Calculated properties

MACE-MPA-0 (machine-learned potential) predicts that ScMnPb (P6₃/mmc) has a shear modulus (Hill average) of 36.92 GPa, a Young's modulus (Hill average) of 95.61 GPa, an elastic constant C11 of 147.3 GPa, an elastic constant C12 of 83.93 GPa, an elastic constant C13 of 40.89 GPa and an elastic constant C33 of 101.6 GPa.

HSE06+BSE predicts that TiSiO₄ (F4̄3m) has a binding energy of the lowest direct exciton of 2.287 eV, an energy of the lowest bright exciton of 4.099 eV and a refractive index at 589 nm with excitons of 1.689.

WC predicts that NiZn₃ (I4/mmm) (in the NiAu₃ lattice) has a density of states within about 0.2 eV of the Fermi level of 0.429 states/eV per atom, a mean Fermi velocity of 7.518 10⁵ m/s and a largest spin moment on one atom of 0.000 μB.

HSE06 predicts that MoAu₂Ag (P4/mmm) (remark: doubtful: it includes the strain energy of another functional's geometry) has a formation energy of 0.2 eV/atom.

PET-OMat-S+D3(BJ) (machine-learned potential) predicts that PtSSe (C2/m) has a volume of 20 Å³/atom.

LDA gives HfZrSnS6 (P312) (remark: doubtful: it includes the strain energy of another functional's geometry) a formation energy of -1.2 eV/atom.

vdW-DF-C09 predicts that In7Pb2 (P-31m) has a volume of 27 Å³/atom.

r2SCAN gives SrSe (R3m) (remark: without LO-TO splitting) a highest zone-center phonon of 176 cm-1.